We ran DFT (PBEsol) on an atomically thin sheet of Al2GaIn3S6 (remark: doubtful: the cell and its end members may not have kept one structure) and found that its mixing energy relative to isostructural InGaS2 and InAlS2 sheets is -3.141 meV per atom.